Calculated properties

We ran HSE06 on trigonal Ca10(AsO4)6Se (P-3) and found that its computed energy band gap is 4.19 eV.
When Sc12Ni5Sb (Immm) is calculated with r2SCAN, the computed energy band gap is 0.00 eV.
When monoclinic Rb3Y2SbTe6 (C2/m) is calculated with HSE06, the computed energy band gap is 2.45 eV.
We ran HSE06 on monoclinic La2Hf2O7 (P2_1) and found that its computed energy band gap is 5.88 eV. Measurements on La2Hf2O7 (amorphous) find an optical gap of 5.43 eV (film, indirect, annealed at 850 C, transmittance Tauc plot).
When rhombohedral YTa6Cl18 (R-3) is calculated with HSE06, the computed energy band gap is 0.62 eV.
When trigonal YNiIO6 (P312) is calculated with HSE06, the computed energy band gap is 3.90 eV.
We ran HSE06 on monoclinic Mn2FeI6 (C2/m) and found that its computed energy band gap is 3.01 eV.
We ran r2SCAN+rVV10 on rhombohedral NaPmTe2 (R-3m) (remark: 4f levels left out) and found that its computed energy band gap is 1.37 eV.
We ran r2SCAN on K5NbO5 (C2/c) and found that its computed energy band gap is 3.23 eV.
We ran r2SCAN on Ag7AuF12 (Immm) and found that its computed energy band gap is 0.00 eV.
We ran HSE06 on Ba3Bi2MgO9 (P-3m1) and found that its computed energy band gap is 0.70 eV.
When C40H34N4 (P-1) is calculated with HSE06, the computed energy band gap is 1.84 eV.
When Y2Hf2O5Se2 (I4/mmm) is calculated with HSE06, the computed energy band gap is 3.08 eV.
We ran r2SCAN on orthorhombic SrMgSi (Pnma) and found that its computed energy band gap is 0.24 eV.
When monoclinic NaMnFeS3 (P2_1/m) is calculated with r2SCAN, the computed energy band gap is 0.00 eV.
We ran HSE06 on hexagonal Ca6MnP5 (P6_3/mcm) and found that its computed energy band gap is 0.00 eV.